When a C atom (bonded to 3 H and Si; one of 3 alike) of intact adsorbed SiMe3(OMe) on bare Si(100), with buckled dimers (p(2×2)) (coverage 0.85 per nm²) is calculated with HSE06 ΔSCF on r²SCAN+rVV10 geometries (remark: its lab check passed, but had no case like this; at best metastable, as a reacted form is lower), the BE(C 1s) relative to E$_{vac}$ of the surface prior to adsorption (single-line experimental calibration) is 289.65 eV.

When Hg replacing Si in β-Si$_{3}$N$_{4}$ in #176 (most favourable atomic arrangement for each defect charge) is calculated with HSE (remark: not checked against measurements), the E$_{f}$(strained) − E$_{f}$(unstrained) for q = -2 at E$_{F}$ = E$_{VBM}$, hydrostatic ΔV/V$_{0}$ = -1.5% is 417 meV, the E$_{f}$(strained) − E$_{f}$(unstrained) for q = -2 at E$_{F}$ = E$_{VBM}$, hydrostatic ΔV/V$_{0}$ = +1.5% is -414 meV, the formation energy at -2% (001) biaxial strain relative to the unstrained crystal, charge state -2, Fermi level at the valence band maximum is 758 meV, the formation energy at +2% (001) biaxial strain relative to the unstrained crystal, charge state -2, Fermi level at the valence band maximum is -824 meV, the strain-induced shift in formation energy for the lowest-energy defect orientation, uniaxial stress along [100], -1% strain, q = -2, E$_{F}$ = E$_{VBM}$ is 23 meV and the strain-induced shift in formation energy for the lowest-energy defect orientation, uniaxial stress along [100], +1% strain, q = -2, E$_{F}$ = E$_{VBM}$ is -162 meV.

When the gas-phase electron-impact dissociative ionization TeCl + e⁻ → Cl⁺ + Te + 2e⁻ is calculated with ωB97M-V//ωB97X-D3(BJ) (remark: not checked against measurements), the thermochemical threshold E$_{th}$(0 K) is 15.64 eV.

We ran HSE06 on r²SCAN+rVV10 geometries on Ti-doped monoclinic HfO$_{2}$ (P21/c) with 12.5% of cation sites substituted (unstressed, disorder represented by a single Hf$_{28}$Ti$_{4}$O$_{64}$ quasirandom cell) (remark: not checked against measurements) and found that its ΔE vs. Pca2_1 is -75.7 meV per formula unit.

When an intermediate complex in the ligand exchange RhCl(PF3)2 + SiH2Cl2 → RhH(PF3)2 + SiHCl3 in the gas phase (S = 0, its only reacting bonds being the original Rh–Cl and the newly formed Rh–H) is calculated with PW6B95-D3(BJ)//ωB97X-D3(BJ) (remark: not checked against measurements), the 298 K enthalpy referenced to the isolated reactants is -89.0 kJ/mol.

We ran scalar-relativistic LDA on an isolated As⁰–Rb⁰ atom pair (lowest state found, E(AB) − E(A) − E(B)) (remark: not checked against measurements) and found that its interaction energy at a separation of 0.7 Å is 607.2 eV, its interaction energy at a separation of 0.8 Å is 363.3 eV, its interaction energy at a separation of 0.9 Å is 230.4 eV, its interaction energy at a separation of 1 Å is 151.5 eV, its interaction energy at a separation of 1.1 Å is 101.0 eV and its interaction energy at a separation of 1.2 Å is 67.50 eV.

When F_i in bcc Mo at the asymmetric Σ75 GB (3 $\bar{4}$ 0)/(2 $\bar{1}$1 10), 52.2° (rank 2 among 129 sites, lowest MLIP energy first, solute density 0.67 nm⁻²) is calculated with r²SCAN + Landauer transport (remark: this method missed its lab check on pure metals' clean boundaries), the solute-induced increase in specific grain boundary resistance is 0.038 fΩ m², the resistance–area product (RA) is 0.983 fΩ m², the mean electron reflection probability for incidence from the (3 $\bar{4}$ 0) grain is 54.0 %, the mean electron reflection probability for incidence from the (2 $\bar{1}$1 10) grain is 53.3 % and the Landauer conductance per unit area is 0.5458 ×10¹⁵ S/m².

When Pt_2/α-Al$_{2}$O$_{3}$(0001) (clean surface) (lowest-energy isomer identified, without surface reaction) is calculated with rev-vdW-DF2 (remark: the same calculation in r2SCAN+rVV10 missed its lab check; the program warned about an electronic state; the flat form isn't level), the binding energy per atom relative to free atoms (positive = bound) is 3.34 eV.

We ran r²SCAN+rVV10 on H$_{2}$Se adsorbed on the bare (0001) facet of Co (molecularly adsorbed at 1.19 per nm²) (remark: a lower site may have been missed; at best metastable, as a reacted form is lower in r2SCAN+rVV10) and found that its shortest interfacial Se-Co bond, adsorbate Se to substrate Co is 2.39 Å and its largest-magnitude change in Se-H bond length on adsorption (signed) is 0.027 Å.

When the net deposition reaction TiCl$_{4}$ (g) + 3 SiH$_{3}$N(CH$_{3}$)$_{2}$ (g) -> TiSi (s) + 3 HN(CH$_{3}$)$_{2}$ (g) + 2 SiCl$_{2}$ (g) + 3 H$_{2}$ (g) is calculated with ωB97M-V with measured sublimation enthalpies and rev-vdW-DF2's formation energy of the solid (remark: this method missed its lab check), the reaction enthalpy ΔH at T = 298 K is 2.68 eV.

When an In atom (with a share of the trapped electrons; neighbours O at 2.10, 2.25, 2.28 and 2.29 Å; nearest metal In at 2.78 Å; 4.9 Å from the defect) at interstitial H (charge -1; as a hydroxyl; nearest metals Zn at 2.5 Å, Ga at 2.5 Å, Zn at 2.5 Å, In at 2.6 Å and In at 2.8 Å) in amorphous 3:1:1 indium-gallium-zinc oxide is calculated with r²SCAN (remark: such values missed their lab check, which had only other elements; a learned potential made the glass; it may ionize in a larger cell; metals trap two of the electrons, and in HSE06 such forms are almost never as stable as charge +1; includes a lasting rearrangement of the glass), the ¹¹⁵In NMR quadrupolar coupling parameter C_Q is -217 MHz and the EFG tensor asymmetry is 0.62.

When a shorted Hf$_{0.5}$Zr$_{0.5}$O$_{2}$-based FeCAP (Pca21 phase, (001) orientation) with WSi$_{2}$(001) electrodes terminated by silicon (8 cation planes thick, ordered alloy, tetragonal WSi2 strained to fit the film, abrupt single-domain model, polarization counted from cubic fluorite) is calculated with RPBE on r²SCAN+rVV10 geometries (remark: the same calculation in HSE06 missed its lab check), the n-type Schottky barrier with polarisation pointing away from the interface is 1.34 eV, the electron SBH at the interface on the head side of the polarization vector is 1.92 eV, the Φ$_{p}$ (P pointing away from the interface) is 2.83 eV and the hole Schottky barrier height with polarization pointing toward the interface is 2.26 eV.

When antipolar orthorhombic (Pbca) Hf0.5Zr0.5O2 with C on 12.5% of the cation sites (stress-free, one quasi-random Hf14Zr14C4O64 cell) is calculated with GGA-PBEsol (remark: not checked against measurements), the ΔE vs. Pca2_1 is -14.3 meV per formula unit.

We ran r²SCAN on r²SCAN+rVV10 geometries on a free-standing (001) film of 4 cation layers cut from polar orthorhombic (Pca21) ZrO2 (polar axis c, in-plane lattice relaxed, with areas as cut, bare, faces named by its polarization as cut) (remark: not checked against measurements; the film left that phase as it relaxed, and what it became depends on the search) and found that its surface excess energy per unit area relative to the parent crystal, averaged over both sides is 0.897 J/m^2, its relative energy ΔE referenced to monoclinic P21/c bulk is 423.7 meV per cation and its E$_{vac}$ at the face with positive polarisation charge referenced to E$_{vac}$ at the face with negative polarisation charge is 0.00 eV.

We ran r²SCAN on an interstitial Br atom in Rh in #225 (HBr/H$_{2}$ atmosphere at 1 bar per gas, in the absence of compound formation) (remark: not checked against measurements; the small cell strains the interstitial, raising its energy) and found that its log₁₀ solubility of Br (Br/host atomic ratio) at 100 °C is -108.6, its log₁₀ solubility of Br (Br/host atomic ratio) at 400 °C is -62.7 and its log₁₀ solubility of Br (Br/host atomic ratio) at 800 °C is -41.4.

We ran r²SCAN+rVV10 on Rh grown pseudomorphically on Mo(100) (1 atomic layer) (remark: the slab's magnetism may be an artefact) and found that its work function Φ is 4.91 eV, its shortest distance between the first layer and substrate Mo atoms is 2.56 Å, its average Bader charge of the first-layer atoms is -0.65 e, its absolute Hirshfeld spin moment per atom of the top layer is 0.08 Bohr magnetons and its surface-layer d-band centre with respect to the Fermi level is -2.19 eV.

We ran PBE0-D3(BJ) on gaseous ZrCl3(NH2) and found that its coordination bond length Zr-Cl, central atom to ligand is 2.336 Å, its coordination bond length Zr-N, central atom to ligand is 1.989 Å, its q(Zr) of the central atom, IAO is 1.34 e and its central-atom Zr charge from Bader charge analysis is 2.40 e.

We ran PBE0-D3(BJ)//ωB97X-D3(BJ) on the gas-phase dissociation ZrCl4(NMe3) → ZrCl3(NMe3) + Cl (remark: not checked against measurements) and found that its 0 K bond dissociation energy is 4.63 eV.

We ran HSE on an interstitial Al atom in 1T-HfS$_{2}$ (μ$_{i}$ = μ$_{i}$(pure element) for every species) (remark: a lower state may be missing; not checked against measurements) and found that its formation energy ΔE$_{f}$ with the Fermi level at the center of the bandgap is -1.35 eV, its thermodynamically stable charge state at E$_{F}$ = E$_{VBM}$ + E$_{g}$/2 is 3 e and its defect formation energy at the valence band maximum (q = +3) is -4.10 eV.

When the reaction Al* + 3 F* + 2 H(Me2amd)(g) → AlF(Me2amd)2(g) + 2 HF(g) (Me2amd = N,N'-dimethylacetamidinate) at the added Al atom (originally bonded to 5 F) on α-AlF3(01-12) with one added AlF3 unit (1.92 nm² cell) is calculated with ωB97M-V//r²SCAN+rVV10 (remark: r2SCAN+rVV10 missed its lab check on which materials etch), the overall reaction energy per atom removed is 3.53 eV.

We ran HSE on a near-interface N dangling bond with mixed back bonds (two Si, one Ga) for Si$_{3}$N$_{4}$ on polar-oriented GaN (1.5 Å into the amorphous Si3N4 from interface 1, the Ga face, (0001), of GaN against Si3N4, total charge 0, reaction: N-H + H′2 → N-H′ + HH′) (remark: one path at one site in one model; not checked against measurements) and found that its initial-state energy E$_{IS}$ referenced to the isolated neutral passivated dangling bond and H$_{2}$(g) is 0.87 eV, its energy at the top of the reaction barrier, taking the isolated uncharged passivated site plus H$_{2}$ in vacuum as zero is 2.34 eV and its product-state energy referenced to the isolated neutral passivated defect and gaseous H$_{2}$ is 0.87 eV.

We ran r²SCAN on an H atom (neighbours In at 1.81 Å (which has 4 O), Zn at 1.88 Å (3 O); nearest O at 2.62 and 2.70 Å) at an O vacancy holding two H (charge 0; as two H on metals; the missing O was bonded to 2 In and 2 Zn; nearest metals In at 2.0 Å, Zn at 2.2 Å, In at 2.3 Å, Zn at 2.5 Å and Zn at 3.5 Å) in amorphous InGaZnO4 of low density (5.53 g/cm³) (remark: such values missed their lab check, which had only other elements; a learned potential made the glass) and found that its quadrupolar coupling C_Q(²H) is 0.052 MHz and its EFG tensor asymmetry is 0.18.

We ran PBE0-D3(BJ) on gaseous LaFCl2 and found that its coordination bond length La-F, central atom to ligand is 2.066 Å, its coordination bond length La-Cl, central atom to ligand is 2.594 Å, its q(La) of the central atom, IAO is 1.34 e and its central-atom La charge from Bader charge analysis is 2.17 e.

We ran PBE0-D3(BJ)//ωB97X-D3(BJ) on the gas-phase dissociative ionization e⁻ + nBuNH2 → CH3CH2CH2CHNH2⁺ + H + 2 e⁻ (parent molecule: butylamine) and found that its thermochemical threshold E$_{th}$(0 K) is 9.25 eV.

When the gas-phase reaction SiMe3(NHiPr) → SiHMe3 + HN=CMe2 is calculated with r²SCAN-D4//PBE0-D3(BJ) (remark: not checked against measurements), the ΔH^‡(298 K), single step is 296.8 kJ/mol.

When the CH$_{3}$CCH$_{2}$ adsorbate on the Ni/Si-terminated NiSi(111) slab with a pre-existing Si adlayer of 13.0 atoms nm⁻² (lateral cell area: 1.16 nm²) is calculated with rev-vdW-DF2, the Bader charge on the adsorbate (net) is -1.84 e, the adsorbate-induced work function change is -0.36 eV and the upper end of the adsorbate's harmonic vibrational spectrum is 2979 cm⁻¹.

When the aqueous conversion of [OsO4(OH)2]²⁻ (distorted octahedral, singlet) to [OsO5]²⁻ (trigonal bipyramidal, singlet) (balanced with H2O(l)) is calculated with r²SCAN-D4/SMD//B3LYP-D4 with no outer waters (remark: not checked against measurements), the ΔG° at 25 °C is -0.5 kJ/mol.

We ran rev-vdW-DF2 on solid Zn(acac)2(py) (4 formula units per primitive cell of the P21/c molecular crystal) and found that its mass per unit volume is 1.531 g cm⁻³ and its length of the unique-axis lattice vector is 27.045 Å.

When the gas-phase ion-pair formation e⁻ + SbO(OH)2 → SbO(OH)⁺ + OH⁻ + e⁻ is calculated with PBE0-D3(BJ)//ωB97X-D3(BJ) (remark: not checked against measurements), the thermochemical threshold E$_{th}$(0 K) is 9.98 eV.

When the gas-phase dissociative electron attachment e⁻ + Rh(CO)(CNMe) → Rh(CO) + CNMe⁻ (as loosely held pieces) (CNMe: methyl isocyanide) is calculated with PBE0-D3(BJ)//ωB97X-D3(BJ) (remark: not checked against measurements), the thermochemical threshold E$_{th}$(0 K) is 2.19 eV.

When H at a vacancy trap on the Al sublattice of Ni$_{2}$Al$_{3}$ in #164 (minimum-energy V_Al site, H neighbors: 1 Ni) is calculated with r²SCAN (remark: rough, from a coarse k-mesh), the relaxation volume is -2.6 Å^3.

We ran ωB97M-V//ωB97X-D3(BJ) on the gas-phase dissociative ionization e⁻ + SnMeBr2 → SnBr2 + CH3⁺ + 2 e⁻ (remark: not checked against measurements) and found that its thermochemical threshold E$_{th}$(0 K) is 10.77 eV.